nickel monoaluminide (Pm-3m), random substitution of nickel by palladium, 25.0 defects per 100 lattice sites, i.e. 50% of the Ni sublattice
functional: DFT-PBEsol
typical Ni–Ni nearest-neighbor distance: 2.92 Å
typical separation of Ni from its nearest Pd neighbour: 2.93 Å
typical separation of Ni from its nearest Al neighbour: 2.49 Å
typical Pd–Pd nearest-neighbor distance: 2.94 Å
typical separation of Pd from its nearest Al neighbour: 2.56 Å
typical Al–Al nearest-neighbor distance: 2.83 Å

a-In–Ga–Zn–O with cation ratio In:Ga:Zn = 1:3:2, O atom (bonded to 1 In and 2 Ga; 2.72 Å from the defect) at an O vacancy holding two H (charge 0; as two H on metals; the missing O was bonded to 2 Ga and 2 Zn; nearest metals Zn at 1.9 Å, Ga at 2.0 Å, Ga at 2.1 Å, Zn at 2.4 Å and Zn at 3.4 Å)
functional: HSE06 on r²SCAN geometries
remark: such values missed their lab check; a learned potential made the glass
¹⁷O NMR quadrupolar coupling parameter C_Q: 5.73 MHz

aqueous-phase ligand exchange [Cd(C2H4NO2)(H2O)4]⁺ + C2H4NO2⁻ → [Cd(C2H4NO2)2(H2O)2] + 2 H2O, ligand, in any protonation state: glycinate
functional: PBE0-D3(BJ)/SMD//B3LYP-D4 with no outer waters
remark: the same calculation in ωB97M-V/SMD missed its lab check; the method's mean absolute error on like measurements is 10.0 log units
log10 of the complex formation constant at 25 °C: 10.5

HfSi2 (Cmcm), free-standing 0.73 nm thick (001) film, 4 atomic layers, 300 K, current along [100]
functional: RPBE on rescaled r²SCAN geometries
remark: not checked against measurements
Sharvin conductance per unit width: 3.89 G₀/nm
ballistic conductance per unit cross-sectional area: 0.410 ×10¹⁵ S/m²
ballistic G/A as a fraction of the bulk value: 1.08
relative conductivity σ/σ_bulk (constant-τ approximation, same τ for both): 0.785

beta-gallium(III) oxide (C2/m), substitutional Se on the O site, charge +1, spin 1/2, on the O site with 3 Ga at a mean 1.91 Å, about C1 symmetry, nucleus: Ga with 4 O at 1.82 to 1.88 Å, 2.99 Å from the atom with the most spin
functional: PBEsol on HSE06 geometries
remark: this charge is never the stable one
e²qQ/h for ⁶⁹Ga: 16.7 MHz
spin density integrated over the atom's Voronoi cell: 0.001 electrons

Ge at the coincidence interface of Cu(111) with Ta-terminated trigonal Ta2N(0001), one solute atom per 0.72 nm², matched at 13:9 surface cells, rotated by 13.9°, Ta2N strained by -1.2% and -1.2%
functional: DFT (r2SCAN)
remark: not checked against measurements; an idealized interface, with no sites tried inside the Ta2N
lowest segregation energy, referenced to a substitutional site in bulk Cu (negative values favour segregation): -0.33 eV

reaction Ti(C6H6)2* → Ti(cyclo[CCHCHCHCHCH])(C6H6)* + H* on Si/Ti-terminated Ti5Si3(0001)
functional: RPBE//rev-vdW-DF2
remark: this method puts whole depositions too far uphill; the program warned about an electronic state
reaction energy with each species adsorbed separately: -1.85 eV

elementary step CH2CHCH* + O* → CH2CHC* + OH* on Pt(111)
functional: RPBE//rev-vdW-DF2
remark: not checked against measurements
reaction energy with each species adsorbed separately: -0.14 eV

the reaction Zn(hfac)* → Zn* + hfac* on Cu(111), hfac: hexafluoroacetylacetonate
functional: optB88-vdW//rev-vdW-DF2
remark: this method puts whole depositions too far uphill
reaction energy with each species adsorbed separately: 0.75 eV

SiO2(101) (α-cristobalite, 4.9 single silanols/nm²), reaction O-GaMe2* + AcOH → O-GaMe(OAc)* + CH4 (co-reactant's ligand exchange; following O-H* + GaMe3 → O-GaMe2* + CH4; the grafted Ga is bonded to one O and one OH of the surface), slab area 1.63 nm² per cell
functional: r²SCAN+rVV10
E_HOMO − E_vac of the slab before the reaction step: -6.75 eV
slab LUMO energy relative to vacuum before the reaction step: -1.49 eV
μz(TS) − μz(initial surface) per cell with z pointing out of the surface: 0.45 e Å

B solute at the fcc Ir Σ5 (001) twist boundary, solute in interstitial positions, 1.35 per nm² of boundary area
functional: PBEsol + Landauer transport
remark: the same calculation in r2SCAN missed its lab check on pure metals' clean boundaries; may not be converged
ΔγGB (specific resistance change from the clean GB): 0.016 fΩ m²
specific resistance: 0.617 fΩ m²
electron reflection coefficient R (mean): 55.7 %
Landauer conductance divided by cross-sectional area: 0.9035 ×10¹⁵ S/m²

the gas-phase abstraction Ir(EtCp)(CO)2 + O → Ir(cyclo[C(CH2CH2)CHCHCHCH])(CO)2 + OH
functional: PBE0-D3(BJ)//ωB97X-D3(BJ)
remark: the same calculation in ωB97M-V missed its lab check on activation energies; the saddle lies below the separated products
enthalpy barrier at 298 K with respect to the free reactants on the triplet potential energy surface: -31.3 kJ/mol